Relaxed structures from a DFT study of these cases, among others:
- tricarbonyl(trimethylenemethane)ruthenium adsorbed on a full inhibitor layer of ethanol (bound by EtOH + OH* → C2H5O* + H2O; 5.7 per nm²) on wurtzite CoO(0001) with 5.7 bridging OH per nm² (a model of cobalt's native oxide)
- the reaction Ru(tmm)(CO)3 → C7H5O3Ru* + H* (by C-H scission; Ru(tmm)(CO)3 = tricarbonyl(trimethylenemethane)ruthenium) at a full inhibitor layer of ethanol (bound by EtOH + OH* → C2H5O* + H2O; 5.7 per nm²) on wurtzite CoO(0001) with 5.7 bridging OH per nm² (a model of cobalt's native oxide)
- the reaction [C2H5O]* + Ru(tmm)(CO)3 → [C2H5O]Ru(tmm)(CO)2* + CO (Ru(tmm)(CO)3 = tricarbonyl(trimethylenemethane)ruthenium) at a full inhibitor layer of ethanol (bound by EtOH + OH* → C2H5O* + H2O; 5.7 per nm²) on wurtzite CoO(0001) with 5.7 bridging OH per nm² (a model of cobalt's native oxide)
- the reaction Ru(tmm)(CO)3 → Ru(tmm)(CO)2* + CO (Ru(tmm)(CO)3 = tricarbonyl(trimethylenemethane)ruthenium) at a full inhibitor layer of ethanol (bound by EtOH + OH* → C2H5O* + H2O; 5.7 per nm²) on wurtzite CoO(0001) with 5.7 bridging OH per nm² (a model of cobalt's native oxide)
- tricarbonyl(trimethylenemethane)ruthenium adsorbed on a full inhibitor layer of ethanol (bound by EtOH + OH* → C2H5O* + H2O; 5.7 per nm²), less one molecule per cell, on wurtzite CoO(0001) with 5.7 bridging OH per nm² (a model of cobalt's native oxide)
- the reaction Ru(tmm)(CO)3 → C7H5O3Ru* + H* (by C-H scission, and then H2O leaves to the gas; Ru(tmm)(CO)3 = tricarbonyl(trimethylenemethane)ruthenium) at a full inhibitor layer of ethanol (bound by EtOH + OH* → C2H5O* + H2O; 5.7 per nm²), less one molecule per cell, on wurtzite CoO(0001) with 5.7 bridging OH per nm² (a model of cobalt's native oxide)
- the reaction Ru(tmm)(CO)3 → Ru(tmm)(CO)2* + CO (Ru(tmm)(CO)3 = tricarbonyl(trimethylenemethane)ruthenium) at a full inhibitor layer of ethanol (bound by EtOH + OH* → C2H5O* + H2O; 5.7 per nm²), less one molecule per cell, on wurtzite CoO(0001) with 5.7 bridging OH per nm² (a model of cobalt's native oxide)
- the reaction O-H* + Ru(tmm)(CO)3 → O-Ru(CO)3(tmm·H)* (Ru(tmm)(CO)3 = tricarbonyl(trimethylenemethane)ruthenium) at a full inhibitor layer of ethanol (bound by EtOH + OH* → C2H5O* + H2O; 5.7 per nm²), less one molecule per cell, on wurtzite CoO(0001) with 5.7 bridging OH per nm² (a model of cobalt's native oxide)

They can include metastable forms and reference structures, such as a clean host or a free molecule. Learned potentials proposed many of the starting structures, and made any amorphous part.

A slab (C14Co48H44O56), relaxed in r2SCAN+rVV10 with the first 40 atoms held:
162
Lattice="12.7368 0 0 -6.3684 11.0304 0 0 0 25" pbc="T T F"
H 1.754 0.906 6.001
H 8.122 0.905 6.001
H 0.161 3.662 6
H 6.529 3.664 6.001
H -1.429 6.42 6.001
H 4.937 6.42 6.001
H -3.023 9.176 6.001
H 3.343 9.177 6.001
O 1.616 0.841 6.953
O 7.983 0.842 6.953
O 4.662 0.851 7.036
O 11.029 0.853 7.035
O 0.023 3.599 6.952
O 3.07 3.609 7.035
O 6.391 3.6 6.953
O 9.437 3.61 7.036
O -1.568 6.356 6.953
O 1.477 6.366 7.035
O 4.799 6.357 6.953
O 7.845 6.368 7.035
O -3.161 9.113 6.953
O -0.115 9.124 7.035
O 3.206 9.114 6.953
O 6.253 9.125 7.036
Co -0.131 1.685 7.573
Co 6.237 1.686 7.574
Co -1.722 4.443 7.574
Co 4.645 4.444 7.574
Co -3.314 7.199 7.574
Co 3.053 7.201 7.574
Co -4.906 9.958 7.574
Co 1.461 9.959 7.574
Co 3.227 1.888 7.74
Co 9.595 1.89 7.74
Co 1.635 4.645 7.739
Co 8.002 4.647 7.74
Co 0.044 7.403 7.741
Co 6.411 7.405 7.739
Co -1.549 10.16 7.74
Co 4.818 10.162 7.739
O 6.277 1.82 9.528
O -0.06 1.866 9.527
O -1.643 4.58 9.519
O 4.786 4.592 9.51
O -3.195 7.34 9.522
O 3.09 7.314 9.531
O 1.535 10.151 9.522
O -4.823 10.129 9.554
O 3.124 1.815 9.691
O 9.529 1.806 9.669
O 1.6 4.602 9.708
O 7.942 4.621 9.675
O 0.01 7.361 9.714
O 6.342 7.391 9.674
O 4.768 10.046 9.67
O -1.64 10.097 9.693
Co 4.722 6.439 10.143
Co 3.105 9.168 10.136
Co 7.887 0.942 10.209
Co -0.064 3.695 10.221
Co 6.348 3.66 10.202
Co -1.635 6.402 10.216
Co -3.261 9.151 10.239
Co 1.483 0.926 10.261
Co 4.705 0.901 10.342
Co 11.134 0.878 10.269
Co 3.225 3.675 10.29
Co 9.528 3.666 10.301
Co 7.948 6.484 10.316
Co -0.018 9.232 10.336
Co 1.573 6.429 10.431
Co 6.371 9.207 10.407
O -1.532 6.277 12.139
O 4.724 6.404 12.062
O 3.063 9.125 12.062
O 11.095 0.728 12.191
O 1.422 1.031 12.228
O 7.873 1.047 12.184
O 6.484 3.595 12.167
O 9.439 3.563 12.216
O 3.388 3.674 12.233
O -0.017 3.754 12.166
O 7.906 6.559 12.233
O -3.231 9.016 12.173
O -0.002 9.327 12.296
O 4.59 0.846 12.363
O 6.401 9.224 12.377
Co 6.169 1.783 12.46
O 1.552 6.395 12.481
Co -4.7 10.192 12.718
Co 1.639 10.227 12.739
Co -0.212 1.906 12.788
Co 1.667 4.446 12.816
Co 4.962 4.649 12.76
Co -0.105 7.425 12.775
Co 3.22 7.359 12.791
Co 7.993 4.687 12.928
Co 9.56 1.762 12.992
Co -1.676 4.488 12.98
Co -3.1 7.211 12.966
Co 6.274 7.338 13.024
Co 4.633 9.989 12.988
Co 3.004 1.889 13.107
Co -1.778 9.992 13.112
O 11.129 2.662 14.135
O 6.258 5.464 14.094
O 9.511 5.454 14.148
O 4.602 8.173 14.103
O -1.475 8.139 14.157
O -3.418 10.868 14.175
O 2.951 10.956 14.153
O 1.938 3.136 14.366
H 6.875 0.839 14.953
H 3.452 4.392 15.035
H 9.505 5.448 15.108
H -4.223 8.466 15.14
H 0.336 1.212 15.346
H 5.856 3.112 15.307
H 7.593 3.451 15.334
H -0.925 5.755 15.299
H 7.148 9.59 15.253
H 0.635 10.131 15.278
C 2.58 3.824 15.418
H 0.524 6.769 15.366
C 8.869 0.171 15.476
C -1.227 2.667 15.501
C 6.332 5.206 15.479
C -1.334 7.862 15.538
C 4.52 8.251 15.518
C -3.66 10.525 15.529
C 7.356 0.09 15.592
H 2.372 8.304 15.562
H 11.472 0.516 15.685
H -0.499 3.473 15.671
H 3.062 6.683 15.741
C -4.607 9.345 15.671
H 9.201 1.167 15.801
C 6.626 3.744 15.761
H 1.886 4.569 15.839
C -0.48 6.63 15.781
H 4.661 9.292 15.837
C -0.595 1.35 15.905
H 7.117 5.839 15.923
H 5.385 5.482 15.967
H -2.324 7.719 15.993
C 3.188 7.734 16.016
H 5.338 7.673 15.966
H -0.876 8.722 16.049
H -2.708 10.299 16.03
H 2.275 0.354 16.051
H 3.743 2.15 16.126
H 10.629 2.883 16.124
H 2.952 10.479 16.169
C 3.053 2.901 16.522
H 7.028 0.262 16.622
H -4.744 9.077 16.724
H 6.646 3.542 16.835
H -0.379 6.422 16.851
H -0.355 1.334 16.972
H 2.208 2.383 16.98
H 3.104 7.819 17.104
H 3.574 3.469 17.298

A slab (C21Co48H50O59Ru), relaxed in r2SCAN+rVV10 with the first 40 atoms held:
179
Lattice="12.7368 0 0 -6.3684 11.0304 0 0 0 30" pbc="T T F"
H 1.754 0.906 6
H 8.122 0.905 6.001
H 0.161 3.662 6
H 6.529 3.664 6.001
H -1.429 6.42 6.001
H 4.937 6.42 6
H -3.023 9.176 6.001
H 3.343 9.177 6.001
O 1.616 0.841 6.953
O 7.983 0.842 6.953
O 4.662 0.851 7.036
O 11.029 0.853 7.035
O 0.023 3.599 6.952
O 3.07 3.609 7.035
O 6.391 3.6 6.953
O 9.437 3.61 7.036
O -1.568 6.356 6.953
O 1.477 6.366 7.035
O 4.799 6.357 6.953
O 7.845 6.368 7.035
O -3.161 9.113 6.953
O -0.115 9.124 7.035
O 3.206 9.114 6.953
O 6.253 9.125 7.036
Co -0.131 1.685 7.573
Co 6.237 1.686 7.574
Co -1.722 4.443 7.574
Co 4.645 4.444 7.575
Co -3.314 7.199 7.574
Co 3.053 7.201 7.575
Co -4.906 9.958 7.574
Co 1.461 9.959 7.574
Co 3.227 1.888 7.74
Co 9.595 1.89 7.74
Co 1.635 4.645 7.739
Co 8.002 4.647 7.74
Co 0.044 7.403 7.741
Co 6.411 7.405 7.74
Co -1.549 10.16 7.74
Co 4.818 10.162 7.739
O 6.304 1.789 9.519
O -0.052 1.892 9.518
O -1.677 4.561 9.533
O 4.761 4.623 9.492
O -3.211 7.324 9.541
O 3.119 7.291 9.538
O 1.559 10.136 9.519
O -4.823 10.159 9.531
O 3.147 1.831 9.68
O 9.533 1.868 9.684
O 1.574 4.599 9.701
O 7.993 4.657 9.691
O -0.005 7.334 9.721
O 6.396 7.369 9.71
O 4.772 10.034 9.66
O -1.61 10.097 9.68
Co 6.355 3.673 10.026
Co 3.12 9.146 10.146
Co 7.921 0.929 10.198
Co 11.138 0.885 10.21
Co 1.499 0.957 10.235
Co -1.647 6.367 10.245
Co 4.749 6.44 10.187
Co -3.256 9.174 10.158
Co 4.725 0.909 10.337
Co -0.09 3.711 10.257
Co 3.207 3.692 10.277
Co 0.002 9.213 10.32
Co 9.53 3.691 10.441
Co 1.581 6.42 10.427
Co 7.979 6.473 10.439
Co 6.392 9.219 10.376
O 6.45 3.546 11.933
O 11.135 0.685 12.115
O 4.806 6.339 12.123
O -3.25 9.099 12.084
O 3.096 9.059 12.065
O 7.967 0.981 12.161
O 1.473 1.052 12.189
O 3.37 3.696 12.206
O -0.065 3.784 12.192
O -1.612 6.229 12.187
O 4.655 0.894 12.303
O 0.026 9.309 12.279
O 6.45 9.26 12.348
O 9.437 3.613 12.392
O 1.555 6.391 12.466
O 7.942 6.492 12.458
Co 6.314 1.78 12.562
Co -0.184 1.895 12.704
Co -0.134 7.389 12.718
Co 1.638 4.425 12.81
Co 5.002 4.534 12.768
Co -3.075 7.333 12.826
Co 3.256 7.307 12.813
Co 1.673 10.175 12.754
Co -4.677 10.25 12.755
Co 7.845 4.569 12.901
Co 6.266 7.409 12.939
Co 9.639 1.699 12.982
Co 4.667 9.97 12.978
Co -1.744 10.063 12.997
Co 3.061 1.903 13.081
Co -1.681 4.47 13.25
O 11.218 2.473 14.085
O 4.68 8.136 14.088
O -1.575 8.178 14.054
O 3.025 10.835 14.123
O -3.323 10.944 14.136
O 1.941 3.095 14.336
O 6.331 4.725 14.257
H 6.764 1.995 14.496
H 4.994 2.358 14.699
O -2.319 5.089 15.034
H -2.239 6.048 14.999
H 0.898 7.631 14.995
H 0.556 1.046 15.104
C 5.992 2.462 15.147
H 3.41 4.364 15.082
H 11.76 0.172 15.32
H -3.869 8.586 15.296
H 0.609 10.671 15.286
C 9.025 0.279 15.409
H 8.793 1.358 15.351
C -1.122 2.331 15.439
C 2.463 3.885 15.392
C 6.342 3.917 15.413
C -1.136 8.231 15.411
H -5.327 9.583 15.392
H -0.172 6.291 15.488
C 4.587 8.241 15.51
C -3.497 10.704 15.528
H 1.757 4.704 15.604
C -0.384 1.028 15.662
H -0.474 3.175 15.707
C 0.071 7.345 15.658
H -0.882 9.265 15.67
H 4.741 6.135 15.827
H 3.071 6.737 15.761
H 3.911 9.066 15.755
C -4.313 9.457 15.786
H 7.336 3.965 15.869
H 5.575 8.484 15.915
H 2.371 0.533 15.981
H -2.513 10.622 16.009
C 1.462 10.574 15.967
H 9.871 0.188 16.1
H 5.999 1.869 16.066
H 10.729 2.405 16.07
C 4.083 6.954 16.115
H -1.959 7.94 16.066
H 1.683 9.512 16.082
H 5.629 4.309 16.154
H 3.45 2.332 16.534
H -0.145 0.873 16.72
C 2.697 3.11 16.672
H 0.423 7.447 16.687
O 7.231 6.691 16.761
C 8.225 6.113 16.875
H -4.392 9.243 16.855
H 1.171 10.974 16.942
H 1.771 2.639 17.011
H 9.155 2.285 17.179
H 4.061 7.017 17.206
Ru -2.974 5.149 17.342
H 3.044 3.786 17.458
C 8.811 3.119 17.775
H -1.211 2.901 17.931
C -1.964 6.601 17.932
H 7.744 3.156 17.96
C -1.665 3.696 18.507
O -1.427 7.416 18.555
C 9.674 3.656 18.776
H -1.018 4.187 19.224
C 9.154 4.847 19.39
H 8.085 4.923 19.545
H -2.972 5.368 20.118
O 0.68 9.104 22.505
C 1.192 9.837 23.189

A slab (C20Co48H50O58Ru), relaxed in r2SCAN+rVV10 with the first 40 atoms held:
177
Lattice="12.7368 0 0 -6.3684 11.0304 0 0 0 30" pbc="T T F"
H 1.754 0.906 6
H 8.122 0.905 6.001
H 0.161 3.662 6
H 6.529 3.664 6.001
H -1.429 6.42 6.001
H 4.937 6.42 6
H -3.023 9.176 6.001
H 3.343 9.177 6.001
O 1.616 0.841 6.953
O 7.983 0.842 6.953
O 4.662 0.851 7.036
O 11.029 0.853 7.035
O 0.023 3.599 6.952
O 3.07 3.609 7.035
O 6.391 3.6 6.953
O 9.437 3.61 7.036
O -1.568 6.356 6.953
O 1.477 6.366 7.035
O 4.799 6.357 6.953
O 7.845 6.368 7.035
O -3.161 9.113 6.953
O -0.115 9.124 7.035
O 3.206 9.114 6.953
O 6.253 9.125 7.036
Co -0.131 1.685 7.573
Co 6.237 1.686 7.574
Co -1.722 4.443 7.574
Co 4.645 4.444 7.575
Co -3.314 7.199 7.574
Co 3.053 7.201 7.575
Co -4.906 9.958 7.574
Co 1.461 9.959 7.574
Co 3.227 1.888 7.74
Co 9.595 1.89 7.74
Co 1.635 4.645 7.739
Co 8.002 4.647 7.74
Co 0.044 7.403 7.741
Co 6.411 7.405 7.74
Co -1.549 10.16 7.74
Co 4.818 10.162 7.739
O 6.303 1.791 9.519
O -0.052 1.892 9.519
O -1.678 4.562 9.534
O 4.76 4.624 9.492
O -3.211 7.324 9.541
O 3.118 7.292 9.539
O 1.558 10.136 9.519
O -4.824 10.16 9.531
O 3.146 1.832 9.68
O 9.532 1.869 9.684
O 1.573 4.6 9.701
O 7.992 4.657 9.691
O -0.006 7.335 9.721
O 6.395 7.37 9.71
O 4.77 10.035 9.66
O -1.611 10.097 9.68
Co 6.354 3.674 10.028
Co 3.119 9.146 10.146
Co 7.92 0.93 10.198
Co 11.136 0.886 10.21
Co 1.499 0.958 10.234
Co -1.647 6.368 10.244
Co 4.748 6.441 10.187
Co -3.257 9.174 10.157
Co 4.724 0.91 10.336
Co -0.09 3.712 10.257
Co 3.207 3.693 10.277
Co 0.002 9.214 10.319
Co 9.528 3.692 10.441
Co 1.58 6.42 10.427
Co 7.977 6.473 10.438
Co 6.39 9.22 10.376
O 6.449 3.549 11.935
O 11.133 0.687 12.115
O 4.805 6.341 12.123
O -3.25 9.1 12.084
O 3.094 9.061 12.065
O 7.966 0.982 12.16
O 1.472 1.053 12.19
O 3.369 3.696 12.206
O -0.065 3.784 12.193
O -1.613 6.231 12.187
O 4.654 0.895 12.302
O 0.025 9.31 12.279
O 6.45 9.261 12.347
O 9.435 3.615 12.392
O 1.554 6.392 12.468
O 7.94 6.494 12.457
Co 6.313 1.78 12.56
Co -0.185 1.895 12.706
Co -0.136 7.39 12.719
Co 1.638 4.427 12.811
Co 5 4.537 12.768
Co -3.076 7.334 12.825
Co 3.255 7.309 12.814
Co 1.672 10.176 12.755
Co -4.677 10.251 12.754
Co 7.844 4.572 12.903
Co 6.266 7.411 12.941
Co 9.637 1.701 12.981
Co 4.666 9.972 12.977
Co -1.745 10.063 12.997
Co 3.061 1.903 13.082
Co -1.681 4.472 13.248
O 11.218 2.475 14.086
O 4.679 8.138 14.088
O -1.575 8.179 14.054
O 3.021 10.835 14.126
O -3.322 10.945 14.136
O 1.942 3.097 14.337
O 6.33 4.732 14.258
H 6.76 2.002 14.491
H 4.991 2.367 14.699
O -2.319 5.089 15.034
H -2.239 6.048 14.999
H 0.901 7.642 14.994
H 0.555 1.049 15.107
C 5.99 2.469 15.145
H 3.416 4.361 15.08
H 11.759 0.175 15.322
H -3.869 8.588 15.297
H 0.607 10.671 15.289
C 9.022 0.282 15.41
H 8.791 1.361 15.35
C -1.124 2.334 15.44
C 2.467 3.887 15.391
C 6.343 3.923 15.413
C -1.136 8.232 15.411
H -5.327 9.585 15.392
H -0.165 6.295 15.479
C 4.587 8.244 15.51
C -3.497 10.707 15.528
H 1.766 4.71 15.602
C -0.386 1.03 15.664
H -0.476 3.178 15.709
C 0.074 7.349 15.655
H -0.886 9.266 15.671
H 4.741 6.138 15.83
H 3.07 6.741 15.762
H 3.912 9.071 15.754
C -4.314 9.46 15.786
H 7.337 3.969 15.867
H 5.575 8.486 15.914
H 2.37 0.536 15.98
H -2.514 10.625 16.011
C 1.459 10.579 15.972
H 9.868 0.193 16.101
H 5.998 1.874 16.063
H 10.727 2.407 16.069
C 4.082 6.959 16.116
H -1.957 7.937 16.066
H 1.682 9.519 16.096
H 5.632 4.316 16.155
H 3.449 2.333 16.538
H -0.148 0.876 16.722
C 2.699 3.114 16.674
H 0.425 7.447 16.684
O 7.236 6.697 16.754
C 8.228 6.117 16.873
H -4.393 9.247 16.855
H 1.166 10.988 16.943
H 1.771 2.648 17.014
H 9.145 2.289 17.179
H 4.06 7.023 17.207
Ru -2.973 5.15 17.343
H 3.049 3.792 17.457
C 8.804 3.123 17.777
H -1.221 2.894 17.934
C -1.96 6.599 17.931
H 7.736 3.165 17.961
C -1.671 3.692 18.508
O -1.419 7.413 18.551
C 9.668 3.657 18.778
H -1.023 4.179 19.227
C 9.155 4.851 19.391
H 8.085 4.932 19.547
H -2.968 5.368 20.119

A slab (C14Co48H44O56), relaxed in r2SCAN+rVV10 with the first 40 atoms held:
162
Lattice="12.7368 0 0 -6.3684 11.0304 0 0 0 25" pbc="T T F"
H 1.754 0.906 6.001
H 8.122 0.905 6.001
H 0.161 3.662 6
H 6.529 3.664 6.001
H -1.429 6.42 6.001
H 4.937 6.42 6.001
H -3.023 9.176 6.001
H 3.343 9.177 6.001
O 1.616 0.841 6.953
O 7.983 0.842 6.953
O 4.662 0.851 7.036
O 11.029 0.853 7.035
O 0.023 3.599 6.952
O 3.07 3.609 7.035
O 6.391 3.6 6.953
O 9.437 3.61 7.036
O -1.568 6.356 6.953
O 1.477 6.366 7.035
O 4.799 6.357 6.953
O 7.845 6.368 7.035
O -3.161 9.113 6.953
O -0.115 9.124 7.035
O 3.206 9.114 6.953
O 6.253 9.125 7.036
Co -0.131 1.685 7.573
Co 6.237 1.686 7.574
Co -1.722 4.443 7.574
Co 4.645 4.444 7.574
Co -3.314 7.199 7.574
Co 3.053 7.201 7.574
Co -4.906 9.958 7.574
Co 1.461 9.959 7.574
Co 3.227 1.888 7.74
Co 9.595 1.89 7.74
Co 1.635 4.645 7.739
Co 8.002 4.647 7.74
Co 0.044 7.403 7.741
Co 6.411 7.405 7.739
Co -1.549 10.16 7.74
Co 4.818 10.162 7.739
O -0.057 1.856 9.521
O 6.302 1.862 9.532
O -1.616 4.598 9.5
O 4.794 4.591 9.521
O -3.219 7.332 9.523
O 3.084 7.326 9.526
O -4.848 10.113 9.548
O 1.521 10.155 9.525
O 3.129 1.822 9.684
O 9.566 1.764 9.665
O 1.61 4.608 9.713
O 7.944 4.624 9.684
O 0.001 7.379 9.715
O 6.338 7.379 9.683
O 4.783 10.048 9.679
O -1.632 10.105 9.69
Co 3.107 9.181 10.125
Co 1.49 0.917 10.24
Co 7.9 0.95 10.202
Co 9.559 3.644 10.21
Co -0.055 3.681 10.201
Co -1.642 6.411 10.201
Co 4.708 6.441 10.154
Co -3.268 9.159 10.196
Co 4.729 0.922 10.304
Co 11.171 0.865 10.328
Co 3.236 3.677 10.302
Co 6.348 3.686 10.259
Co 1.567 6.445 10.422
Co 7.935 6.486 10.353
Co -0.021 9.241 10.36
Co 6.364 9.188 10.443
O 3.038 9.153 12.044
O 9.543 3.51 12.116
O -0.057 3.717 12.134
O -1.574 6.264 12.117
O 4.616 6.406 12.061
O -3.247 9.026 12.123
O 1.45 0.972 12.183
O 7.894 1.086 12.173
O 11.205 0.734 12.257
O 4.643 0.87 12.31
O 3.369 3.641 12.256
O 6.487 3.68 12.265
O 7.848 6.523 12.295
O -0.022 9.332 12.339
O 6.391 9.161 12.426
Co 6.198 1.835 12.475
O 1.489 6.407 12.467
Co 1.627 4.451 12.716
Co -4.722 10.155 12.723
Co 1.628 10.261 12.722
Co 8.136 4.636 12.751
Co -0.178 7.421 12.777
Co 3.144 7.395 12.813
Co 4.892 4.671 12.859
Co -3.136 7.241 12.937
Co 9.63 1.746 12.969
Co -0.092 1.907 12.971
Co -1.638 4.476 12.986
Co -1.8 10.033 13.045
Co 4.628 9.988 13.021
Co 3.015 1.84 13.074
Co 6.179 7.265 13.068
O 9.548 5.376 14.058
O -1.647 8.119 14.124
O 4.464 8.247 14.114
O -3.366 10.932 14.142
O 2.945 10.961 14.135
O 11.079 2.682 14.184
O 1.635 2.965 14.184
O 5.761 5.669 14.299
H 6.813 0.609 15
H 7.4 4.618 15.011
H 9.502 5.35 15.017
H 1.576 5.583 15.055
H 11.491 0.285 15.307
H 0.043 4.753 15.343
H -4.242 8.692 15.341
H 0.253 1.225 15.379
H 7.946 1.912 15.371
H 5.356 3.249 15.408
C 6.47 5.094 15.371
H 0.667 8.19 15.39
H -5.553 9.878 15.375
C 1.776 3.47 15.5
C -1.443 7.826 15.491
C 4.626 8.216 15.523
C -3.58 10.742 15.531
C 2.456 10.965 15.464
C 7.657 0.89 15.642
C 11.198 2.406 15.567
H -1.359 6.737 15.622
H 2.842 3.579 15.745
C 1.087 4.816 15.664
H 3.739 6.285 15.736
H 2.146 9.95 15.744
C 11.983 1.127 15.8
H 5.65 7.896 15.764
C -4.577 9.629 15.8
H 4.505 9.229 15.931
H -0.278 9.584 15.928
H 2.42 0.648 15.973
H 10.198 2.323 16.014
H 2.616 7.626 16.023
C -0.188 8.498 16.002
H -2.624 10.516 16.024
H -1.037 3.237 16.078
C 5.657 4.043 16.102
H 6.776 5.886 16.072
H -2.31 8.154 16.081
H 9.622 0.219 16.161
H 1.359 2.756 16.224
C 3.639 7.277 16.177
H 4.758 4.476 16.543
H 7.308 0.894 16.678
H 1.111 5.15 16.705
H 12.085 0.896 16.864
H 6.247 3.584 16.899
H -4.705 9.461 16.874
H 0.021 8.234 17.042
H 3.817 7.205 17.254

A slab (C21Co48H50O59Ru), relaxed in r2SCAN+rVV10 with the first 40 atoms held:
179
Lattice="12.7368 0 0 -6.3684 11.0304 0 0 0 30" pbc="T T F"
H 1.754 0.906 6
H 8.122 0.905 6.001
H 0.161 3.662 6
H 6.529 3.664 6.001
H -1.429 6.42 6.001
H 4.937 6.42 6
H -3.023 9.176 6.001
H 3.343 9.177 6.001
O 1.616 0.841 6.953
O 7.983 0.842 6.953
O 4.662 0.851 7.036
O 11.029 0.853 7.035
O 0.023 3.599 6.952
O 3.07 3.609 7.035
O 6.391 3.6 6.953
O 9.437 3.61 7.036
O -1.568 6.356 6.953
O 1.477 6.366 7.035
O 4.799 6.357 6.953
O 7.845 6.368 7.035
O -3.161 9.113 6.953
O -0.115 9.124 7.035
O 3.206 9.114 6.953
O 6.253 9.125 7.036
Co -0.131 1.685 7.573
Co 6.237 1.686 7.574
Co -1.722 4.443 7.574
Co 4.645 4.444 7.575
Co -3.314 7.199 7.574
Co 3.053 7.201 7.575
Co -4.906 9.958 7.574
Co 1.461 9.959 7.574
Co 3.227 1.888 7.74
Co 9.595 1.89 7.74
Co 1.635 4.645 7.739
Co 8.002 4.647 7.74
Co 0.044 7.403 7.741
Co 6.411 7.405 7.74
Co -1.549 10.16 7.74
Co 4.818 10.162 7.739
O 6.273 1.837 9.52
O -0.084 1.851 9.523
O -1.661 4.558 9.542
O 4.767 4.643 9.501
O -3.176 7.329 9.529
O 3.095 7.329 9.546
O -4.829 10.128 9.529
O 1.54 10.149 9.503
O 3.136 1.836 9.683
O 9.581 1.865 9.672
O 1.599 4.618 9.696
O 7.956 4.635 9.693
O -0.01 7.342 9.726
O 6.397 7.36 9.693
O 4.782 10.039 9.686
O -1.594 10.118 9.679
Co 7.921 0.966 10.106
Co 6.322 3.684 10.143
Co -3.233 9.183 10.143
Co 1.491 0.933 10.2
Co -0.048 3.685 10.186
Co 4.735 6.473 10.171
Co 3.098 9.185 10.161
Co 11.124 0.872 10.311
Co 3.221 3.7 10.286
Co -1.633 6.37 10.252
Co 0.007 9.224 10.34
Co 4.72 0.922 10.352
Co 9.51 3.68 10.402
Co 1.573 6.433 10.445
Co 7.995 6.479 10.387
Co 6.398 9.185 10.399
O 7.979 1.063 12.011
O 1.427 0.978 12.146
O 6.404 3.587 12.088
O 0.086 3.694 12.121
O 4.746 6.468 12.101
O -3.227 9.123 12.059
O 2.977 9.204 12.093
O 11.066 0.698 12.25
O 3.4 3.704 12.211
O -1.572 6.188 12.221
O 4.674 0.893 12.324
O 0.02 9.306 12.29
O 9.398 3.645 12.363
O 8.01 6.55 12.359
O 6.444 9.148 12.378
O 1.529 6.386 12.489
Co 6.345 1.762 12.585
Co -0.158 1.85 12.78
Co 4.949 4.683 12.753
Co 7.845 4.67 12.848
Co -3.04 7.365 12.807
Co -0.125 7.409 12.809
Co 3.179 7.4 12.767
Co 4.676 9.888 12.847
Co -4.701 10.188 12.755
Co 1.581 10.35 12.792
Co -1.557 4.373 12.882
Co 1.709 4.429 12.922
Co 3.029 1.843 12.993
Co -1.734 10.057 13.047
Co 9.622 1.776 13.149
Co 6.28 7.314 13.132
O -1.627 8.198 14.039
O -1.52 2.708 14.097
O 6.327 5.406 14.118
O 4.467 8.273 14.12
O -3.393 10.942 14.11
O 8.865 0.315 14.29
O 1.994 3.024 14.325
H 6.314 1.106 14.717
H 7.383 2.554 14.797
H 0.17 0.831 15.032
H 3.524 4.28 14.963
H 8.968 5.845 15.221
H 2.351 6.927 15.172
H 0.716 8.798 15.211
C 7.09 1.629 15.312
H 3.754 2.573 15.345
C 2.989 3.372 15.295
H 9.238 4.093 15.282
H 3.114 9.319 15.275
H 11.231 0.369 15.432
C -1.331 8.158 15.445
C 3.826 8.494 15.395
H -4.106 8.724 15.37
H -5.535 9.767 15.403
C 8.294 0.721 15.516
C -1.112 2.498 15.464
H -2.14 5.216 15.474
H -0.431 10.114 15.546
C -3.648 10.825 15.51
C 6.244 5.263 15.551
C 12.044 1.062 15.671
H -0.289 3.178 15.689
C 9.541 5.051 15.713
H -1.092 7.134 15.734
H 5.242 4.908 15.81
C -0.181 9.072 15.779
C -4.529 9.63 15.815
H 2.239 0.713 15.866
H 6.949 4.495 15.879
C 3.114 7.257 15.892
H 5.906 7.359 15.864
H 3.809 6.431 16.046
H -2.218 8.473 15.999
H -2.694 10.735 16.046
H 9.051 1.256 16.105
H 10.797 2.754 16.129
H 4.576 8.828 16.121
H 1.633 10.874 16.102
H 7.573 6.857 16.173
H 6.618 1.919 16.254
C 6.53 6.562 16.265
H 1.65 4.389 16.629
H -0.383 0.898 16.706
C 2.401 3.599 16.665
O -0.356 5.372 16.666
H 2.584 7.437 16.831
H 0.066 8.989 16.84
H -4.626 9.466 16.891
H 1.926 2.691 17.039
C 9.305 5.08 17.209
H 8.788 2.999 17.302
H 6.316 6.464 17.332
H 3.18 3.889 17.375
H -2.8 7.134 17.389
C -0.062 5.928 17.8
C 8.95 3.906 17.868
C -3.093 6.253 17.943
O 0.709 6.81 18.097
Ru -1.539 4.699 18.402
C -0.449 3.225 18.78
H 8.551 3.926 18.874
H -3.616 6.458 18.87
O 0.197 2.299 19.029
C -1.899 4.93 20.19
O -2.11 5.113 21.31
